Simulation summary

Q: What does HSE06 ΔSCF on r2SCAN geometries give for a Zn atom (with a share of the trapped electrons; neighbours O at 1.97, 2.04 and 2.12 Å; nearest metal Ga at 2.42 Å; 1.68 Å from the defect) at an O vacancy (charge 0; the missing O was bonded to 1 In, 1 Ga and 1 Zn; nearest metals Zn at 1.7 Å, Ga at 1.7 Å, In at 2.5 Å, Ga at 2.6 Å and In at 2.9 Å) in a-InGaZnO$_{4}$ (remark: not checked against measurements; a learned potential made the glass; includes a lasting rearrangement of the glass)?
A: The Zn 2p binding energy relative to the average for zinc in the defect-free film is -0.38 eV.

Task: estimate the r2SCAN+rVV10 result for Hf(NEt2)4 adsorbed on amorphous Si3N4 with 4.3 NH2 and 4.3 NH per nm² (associative (non-dissociative) adsorption at 0.43 nm⁻²) (remark: one small patch, and a learned potential made the glass; the surface is metastable, as it has a lower form).
Answer: shortest nonbonded Hf···H distance between adsorbate Hf and surface H 2.90 Å, maximum change in Hf–N bond length upon adsorption 0.014 Å and maximum change in C–H bond length upon adsorption 0.010 Å

Task: estimate the LAK on r2SCAN geometries result for an O atom (bonded to 1 Ga and 2 Zn; 3.19 Å from the defect) at interstitial H (charge +1; as a hydroxyl; nearest metals Zn at 2.2 Å, Ga at 2.4 Å, Zn at 2.4 Å, In at 2.6 Å and In at 2.8 Å) in amorphous In-Ga-Zn oxide (In:Ga:Zn = 2:1:1) (remark: such values missed their lab check; a learned potential made the glass; the sign means little, as η is near 1).
Answer: ¹⁷O quadrupolar coupling constant C_Q 4.10 MHz

Q: What does transition-state theory on optB88-vdW//r2SCAN+rVV10 give for tetraisopropoxohafnium adsorbed on a full inhibitor layer of aniline (bound by aniline → C6H6N* + ½ H2; 5.4 per nm²), less one molecule per cell, on clean copper (111) surface (10 Pa gas pressure, 1.48 nm² cell) (remark: not checked against measurements; with estimated vibrations)?
A: The log10 of the equilibrium fractional coverage by the intact molecule at 250 °C, ignoring reactions is -5.4.

Task: estimate the transition-state theory on HSE06-D3(BJ)//r2SCAN+rVV10 result for the reaction AlCl3(g) → AlCl2* + Cl* (dissociative adsorption) at the two atoms of one dimer (bare Si and bare Si) on otherwise H-covered Si(001)-2×1 (2.36 nm² cell) (remark: r2SCAN+rVV10 missed its lab check on barriers; the saddle may be that of another motion).
Answer: log10 surface reaction rate constant (s⁻¹, from the adsorbed state, 400 °C) 11.4, log10 surface reaction rate constant (s⁻¹, from the adsorbed state, 600 °C) 11.6, log10 surface reaction rate constant (s⁻¹, from the adsorbed state, 800 °C) 11.8 and log10 surface reaction rate constant (s⁻¹, from the adsorbed state, 1000 °C) 11.9

Task: estimate the r2SCAN+rVV10 result for Gd,Si-codoped m-HfO$_{2}$ (P21/c), 6.25% Gd and 3.12% Si per cation site, compensating V_O on 1.56% of O sites (fully relaxed, single Hf$_{29}$Gd$_{2}$SiO$_{63}$ SQS) (remark: not checked against measurements).
Answer: energy referenced to the polar Pca21 structure -29.4 meV per formula unit

Q: What does rev-vdW-DF2 give for CH$_{3}$OH* dissociation to CH$_{2}$OH* and H* on the PhEt-covered Ru(10$\bar{1}$5) surface (1.8 PhEt/nm²) (1.69 nm² cell, PhEt: ethylbenzene) (remark: this method missed its lab check on clean surfaces' barriers; the clean surface's cell may differ in width)?
A: The transition-state destabilization relative to the clean surface, both energies referenced to the gas (positive = less stable) is 0.45 eV.

Q: What does r2SCAN+rVV10 give for the reaction Hf* + 4 F* + pyridine(g) → HfF4(py)(g) (py = pyridine) at the added Hf atom (originally bonded to 6 F) on (100) surface of HfF$_{4}$ with one extra HfF$_{4}$ unit (surface area of 1.52 nm² per cell) (remark: not checked against measurements)?
A: The overall reaction energy per atom removed is 0.92 eV.

Task: estimate the DFT (PBEsol) result for a cluster of 3 Ta atoms on pristine, unpassivated wurtzite ZnO(10$\bar{1}$0) (putative global minimum, including any reaction with the surface) (remark: the same calculation in r2SCAN+rVV10 missed its lab check; may include a change of the surface itself; it reacts with the surface, and a lower structure may well be missing).
Answer: binding energy per atom relative to isolated adatoms (positive = bound) 0.82 eV, formation energy per atom relative to the bulk metal -0.43 eV and E$_{b}$/n relative to isolated gas-phase atoms (positive = bound) 9.36 eV

Q: What does PBEsol on rescaled r2SCAN geometries give for a free-standing [110] NW (diameter 0.77 nm) of TaP in I4$_{1}$md, #109 (14-atom Ta$_{7}$P$_{7}$ repeat unit) (remark: this method missed its lab check on elements' work functions; partly reconstructed from the ideal cut)?
A: The workfunction ϕ is 4.48 eV.

Q: What does DD-PBE0 on HSE06 geometries give for Zr-site La in monoclinic ZrO$_{2}$ (charge +1, spin 1, about C1 symmetry, nucleus: Zr with 7 O at 2.03 to 2.33 Å, 3.96 Å from the atom with the most spin) (remark: a lower, rearranged state exists)?
A: The ⁹¹Zr quadrupole coupling constant C$_{Q}$ is 25.9 MHz and the Voronoi atomic spin population ρ is 0.006 electrons.

Task: estimate the RPBE//r2SCAN+rVV10 result for the reaction Cl* + H* → HCl(g) (recombinative desorption) at the two atoms of one dimer (Ge-Cl and Ge-H) on otherwise bare Si$_{0.5}$Ge$_{0.5}$(001)-2×1 surface, biaxially strained by −2.0% to match the in-plane lattice of Si (A = 2.36 nm² per surface cell) (remark: r2SCAN+rVV10 missed its lab check on barriers; one random arrangement of the alloy; the reference surface relaxed to a lower form).
Answer: E$_{a}$ 1.53 eV, backward barrier from the adsorbed products 0.18 eV and E$_{a}$,overall incl. desorption (largest energy increase from any state to a later one) 1.53 eV

Q: What does one-shot HSE06 on r2SCAN+rVV10 orbitals and geometries give for a free-standing α-Al$_{2}$O$_{3}$(0001) slab (corundum, R$\bar{3}$c) with 8 cation layers (planes indexed using lattice constants 4.8, 4.8, 13.0 Å, after adsorption of 1 NH$_{3}$ on each face of the 20 Å² cell) (remark: not checked against measurements; the lowest empty level may be a vacuum state; sensitive to the arrangement of H; the k-mesh can miss a band edge)?
A: The average electron affinity (EA) of the top and bottom surfaces is 0.66 eV and the calculated band gap (counting any surface states) is 2.95 eV.

Q: What does hybrid DFT (HSE06) give for charge-compensated La/Ga co-doped polar orthorhombic ZrO$_{2}$ (Pca2_1) with La on 6.25% and Ga on 6.25% of cation sites and vacancies on 3.12% of O sites (σ = 0, Zr$_{28}$La$_{2}$Ga$_{2}$O$_{62}$ SQS (one configuration), monodomain, direction 1 = longest axis, direction 3 = +P defined from the fluorite structure) (remark: not checked against measurements; the polar phase is strongly distorted)?
A: The elastic modulus C44 is 55 GPa, the elastic modulus C55 is 35 GPa and the elastic modulus C66 is 64 GPa.

Q: What does DFT (r2SCAN) give for an O atom (neighbours In at 2.07 Å (which has 6 O), In at 2.08 Å (5 O), In at 2.19 Å (3 O); 3.32 Å from the defect) at an O vacancy holding one H (charge -1; as H on metal; the missing O was bonded to 3 In; nearest metals In at 1.4 Å, In at 2.1 Å, In at 2.3 Å, Zn at 2.9 Å and Zn at 3.3 Å) in amorphous multicomponent oxide with In, Ga and Zn cations in a mole ratio of 4:2:3 (remark: not checked against measurements; a learned potential made the glass; it may ionize in a larger cell; metals trap two of the electrons, and in HSE06 such forms are almost never as stable as charge +1; without the cell's charged background, about 0.2 eV higher per unit of positive charge; with the core hole its sign may differ)?
A: The initial-state ΔBE(O 1s) vs. the O mean in the defect-free film is -0.53 eV and the ΔE$_{B}$(O 1s, initial state) with respect to the same site in the defect-free cell is -0.34 eV.

Task: estimate the r2SCAN-D4//ωB97X-D3(BJ) result for the gas-phase insertion SiHCl3 + SiF2 → SiHF2SiCl3 (remark: the same calculation in ωB97M-V missed its lab check on activation energies).
Answer: ΔH‡ (298 K, singlet path, vs. separated reactants) 87.7 kJ/mol